DFT results

DFT (PBEsol) gives a NbTiGe<sub>2</sub>(010) slab [Cmmm, no. 65] (9.4 Å slab) a work function Φ of 3.83 eV.
DFT (PBEsol) gives a Pb<sub>2</sub>SSe(110) slab [P4/mmm, no. 123] (9.0 Å slab) a CBM depth below vacuum of 3.74 eV.
rigid-ion Morse (force field) predicts that the (0001) surface of alpha-quartz GeO2 [P3121] (5.8 Å film) has a surface energy σ of 2.29 J/m².
DFT (PBEsol) predicts that GaP [P3m1] has a calculated widest band gap in the vicinity of the Fermi level of 1.283 eV and a calculated gap between the highest occupied and lowest unoccupied levels of 1.283 eV. In experiments on GaP (phase not stated), the band gap is 2.26 eV (indirect, p-type).
DFT (PBE) gives neutral interstitial hydrogen (H<sub>i</sub>) in In<sub>2</sub>NAs [R3m, no. 160] (-2% biaxial strain in the (0001) plane of the ordered structure, 28-atom supercell, referenced to the pure elements) an energy of formation of -0.12 eV.
DFT (PBE) gives Sc4GaN5 [C2/m] a m<sub>e</sub>* of 0.30 m₀.
MACE-MPA-0+D3(BJ) (machine-learned potential) gives HfZrGeTiO<sub>8</sub> [I-4, no. 82] a V/N of 10.4 Å3/atom.
PBE+D3(BJ) predicts that a neutral antimony-on-bismuth antisite (Sb<sub>Bi</sub>) (site 2 of 4) in Bi<sub>2</sub>SbTe<sub>3</sub> [P3m1, no. 156] (36 atoms per supercell) has a calculated gap between the highest occupied and lowest unoccupied levels of 0.077 eV.
DFT (PBE) predicts that the (11-20) surface of Ca2NCl [R-3m] (10.9 Å film) (remark: doubtful: it includes the strain energy of another functional's geometry) has a surface energy σ of 0.93 J/m².
DFT (PBEsol) gives a neutral silicon-on-germanium antisite (Si<sub>Ge</sub>) in GeSiO<sub>4</sub> [P2<sub>1</sub>/c, no. 14] (36 atoms per supercell) an avg. 1NN radial relaxation around the defect (+ outward, − inward) of -0.071 angstrom and a greatest distance moved by any host atom of 0.084 angstrom.
DFT (PBE) gives a NbTi(110) slab [I4<sub>1</sub>/amd, no. 141] (4.6 Å slab) a DOS within ~0.2 eV of E<sub>F</sub> of 1.355 states/eV per atom.
DFT (PBE) gives an orthorhombic NaBF<sub>4</sub>(001) slab (10.4 Å slab) an IP of 9.23 eV.
DFT (PBE) predicts that AgCoFe<sub>2</sub> [Pmmm, no. 47] has a V/N of 13.3 Å3/atom.
DFT (PBEsol) gives an AlBP<sub>2</sub>(11-20) slab [P3m1, no. 156] (3.5 Å slab) a mean NN distance of 1.976 angstrom, a film thickness measured between the outermost atomic centers of 2.493 angstrom and a shortest interatomic distance d<sub>min</sub> of 1.855 angstrom.
DFT (PBE) predicts that Al<sub>2</sub>InSc<sub>2</sub>N<sub>5</sub> [Cm, no. 8] has a hole effective mass (harmonic mean over directions) of 0.563 m₀.
PW91 predicts that the (100) surface of TiVO4 [P-421m] (9.1 Å film) (remark: doubtful) has a DOS within ~0.2 eV of E<sub>F</sub> of 0.202 states/eV per atom and a spin polarisation near the Fermi level of 99.61 %.
SCAN predicts that L12 Ga<sub>3</sub>Lu (remark: doubtful) has a DOS within ~0.2 eV of E<sub>F</sub> of 0.359 states/eV per atom.
PBE+D3(BJ) gives Ca3Hg3As2P [P-6] a DOS within ~0.4 eV of E<sub>F</sub> of 0.389 states/eV per atom.
PBE+D3 predicts that a ZnHgCdS<sub>3</sub>(010) slab [Cm, no. 8] (8.1 Å slab) has an IP of 5.76 eV.
PET-MAD-S 1.6 (machine-learned potential) predicts that a neutral silicon-on-carbon antisite (Si<sub>C</sub>) (site 2 of 3) in SnSi<sub>4</sub>C<sub>5</sub> [I-4m2, no. 119] (50-atom cell, μ<sub>i</sub> = μ<sub>i</sub>(pure element)) has an energy of formation of 3.73 eV.
vdW-DF predicts that the (110) surface of Cd2V2O7 [C2/m] (5.5 Å film) has an IP of 7.24 eV.
DFT (PBEsol) predicts that oxygen substituting for carbon (O<sub>C</sub>) (site 1 of 4) in NbTa<sub>4</sub>HfC<sub>6</sub> [P2/m, no. 10] (1 out of 12) has a DOS within ~0.4 eV of E<sub>F</sub> of 0.290 states/eV per atom.
SCAN gives a rock-salt LiBr(001) slab [Fm-3m, no. 225] (8.1 Å slab) a CBM depth below vacuum of 1.14 eV.
HSE06@PBE predicts that the (010) surface of MgCdZnO3 [Cm] (6.6 Å film) has an IP of 7.09 eV.